First-principles data

| compound | symmetry | method | result |
|---|---|---|---|
| ZrNi4In | F-43m | r²SCAN | crystal density 9.06 g/cm3; ΔE vs. competing phases -13 meV/atom; energy of cohesion 4.83 eV per atom; electronic DOS g(E<sub>F</sub>) 0.79 per eV per atom |
| NiCoGe | P6<sub>3</sub>/mmc | r²SCAN | crystal density 9.15 g/cm3; ΔE vs. competing phases 109 meV/atom; energy of cohesion 4.49 eV per atom; electronic DOS g(E<sub>F</sub>) 0.60 per eV per atom |
| CrHg<sub>8</sub>Cu<sub>8</sub>Ag<sub>8</sub>Ge<sub>7</sub>S<sub>32</sub> | I-4 | r²SCAN | crystal density 5.54 g/cm3; energy of cohesion 3.20 eV per atom |
| Al<sub>2</sub>NiSc | Cmcm | r²SCAN | crystal density 4.15 g/cm3; ΔE vs. competing phases -51 meV/atom; energy of cohesion 4.65 eV per atom; electronic DOS g(E<sub>F</sub>) 0.40 per eV per atom |
| GaSrSiH | P3m1 | r²SCAN | crystal density 4.13 g/cm3; ΔE vs. competing phases -17 meV/atom; energy of cohesion 3.42 eV per atom |
| SnCuLi<sub>2</sub> | F-43m | r2SCAN+rVV10 | crystal density 5.38 g/cm3; ΔE vs. competing phases -8 meV/atom; energy of cohesion 3.04 eV per atom; electronic DOS g(E<sub>F</sub>) 0.25 per eV per atom |
| MnSr<sub>3</sub>N<sub>3</sub> | P6<sub>3</sub>/m | r²SCAN | crystal density 4.49 g/cm3; ΔE vs. competing phases -26 meV/atom; energy of cohesion 4.17 eV per atom; electronic DOS g(E<sub>F</sub>) 0.45 per eV per atom |
| Cd<sub>4</sub>Ag<sub>4</sub>Ba<sub>3</sub> | Immm | r²SCAN | crystal density 6.63 g/cm3; ΔE vs. competing phases 20 meV/atom; energy of cohesion 2.28 eV per atom; electronic DOS g(E<sub>F</sub>) 0.66 per eV per atom |
| Bi2O2Se | I4/mmm | r²SCAN | crystal density 9.42 g/cm3; ΔE vs. competing phases -49 meV/atom; energy of cohesion 3.58 eV per atom |
| Nb<sub>5</sub>ZrBa<sub>3</sub>O<sub>12</sub> | P4/nmm | r²SCAN | crystal density 6.69 g/cm3; ΔE vs. competing phases 4 meV/atom; energy of cohesion 6.72 eV per atom; electronic DOS g(E<sub>F</sub>) 0.12 per eV per atom |
| Zr<sub>3</sub>MgN | Cmcm | r²SCAN | crystal density 5.55 g/cm3; ΔE vs. competing phases 33 meV/atom; energy of cohesion 5.52 eV per atom; electronic DOS g(E<sub>F</sub>) 0.47 per eV per atom |
| Ga<sub>2</sub>Mg<sub>3</sub>S<sub>6</sub> | R3 | r²SCAN | crystal density 2.65 g/cm3; ΔE vs. competing phases 53 meV/atom; energy of cohesion 3.83 eV per atom |
| Zn<sub>2</sub>Ca<sub>2</sub>As<sub>3</sub> | C2/m | r²SCAN | crystal density 4.77 g/cm3; ΔE vs. competing phases 8 meV/atom; energy of cohesion 3.18 eV per atom |
| La6Co13Bi | I4/mcm | r²SCAN | crystal density 7.84 g/cm3; ΔE vs. competing phases 19 meV/atom; energy of cohesion 4.52 eV per atom; electronic DOS g(E<sub>F</sub>) 0.70 per eV per atom |
| Ga<sub>2</sub>IrRe | Fm-3m | r²SCAN | crystal density 15.35 g/cm3; ΔE vs. competing phases 369 meV/atom; energy of cohesion 5.09 eV per atom; electronic DOS g(E<sub>F</sub>) 0.92 per eV per atom |
| NiGa14AlO24 | P1 | r²SCAN | crystal density 5.76 g/cm3; ΔE vs. competing phases 22 meV/atom; energy of cohesion 4.98 eV per atom |